{"compound": "(101) surface of α-cristobalite SiO2 with 4.9 Q³ silanols/nm²", "system": "band of the antisymmetric Si-O stretch of O bonded to La and two Si (mixed with the Si-O stretch of O bonded to La and Si; one mode per cell) at the reacting site before the step La-O-H* + Hf(NMe2)4 → La-O-Hf(NMe2)3* + HNMe2 (earlier: LaCp3 binds at O-H and loses Cp as CpH, then H2O replaces the grafted group's Cp with OH, releasing CpH (twice)), 1.6 nm² cell", "method": "rev-vdW-DF2", "remark": "such values missed their lab check in r2SCAN+rVV10; other bonds also changed, which the equation doesn't show", "harmonic wavenumber [cm-1]": 1012}